First-principles data

O diffusion along a Σ9 symmetric tilt grain boundary in bcc W with (114) boundary plane and [1-10] tilt axis by PBEsol (remark: the same calculation in r2SCAN missed its lab check) → segregation energy from its most stable site in bulk W (negative if bound) -2.97 eV